First-principles data

compound; space group; system; method; quadrupole coupling constant CQ(²⁷Al) [MHz]; site spin magnetisation (Voronoi-cell integration) [electrons]
alpha-Al₂O₃; No. 167; N–Zn complex (N_O–Zn_Al), charge 0, spin 1, about C1 symmetry, nucleus: Al with 5 O at 1.84 to 1.97 Å and 1 N at 1.90 Å, 1.9 Å from the atom with the most spin; r2SCAN on HSE06 geometries; -4.85; -0.007
AlN; -; Sc–vacancy complex (Sc_Al–Vac_N), charge -1, spin 1, about Cs symmetry, nucleus: Al with 3 N at 1.91 to 1.93 Å, 2.82 Å from the atom with the most spin; r2SCAN on HSE06 geometries; 3.70; 0.246